Q: What does GGA-PBEsol give for cubic AlNi₂W (Fm3̄m, cubic)?
A: The density of states within about 0.2 eV of the Fermi energy is 0.649 states/eV per atom and the average Fermi velocity is 3.906 10⁵ m/s.

Task: estimate the GGA-PBE result for trigonal Ge₄SnC₃ (P3m1, trigonal) (+1% biaxial strain in the (0001) plane).
Answer: density of states within about 0.2 eV of the Fermi energy 0.215 states/eV per atom, energy relative to the unstrained structure 1.986 meV per atom and half-trace of the in-plane stress tensor (compression negative) 2.062 GPa

Task: estimate the LDA result for tetragonal rutile vanadium dioxide.
Answer: density of states within about 0.2 eV of the Fermi energy 0.621 states/eV per atom, spin polarization P close to the Fermi level 64.41 % and highest spin magnetic moment among all atomic sites 0.758 Bohr magnetons

Q: What does GGA-PBE give for Pt2Cu3Al3 (P-6m2)?
A: The density of states within about 0.2 eV of the Fermi energy is 0.447 states/eV per atom.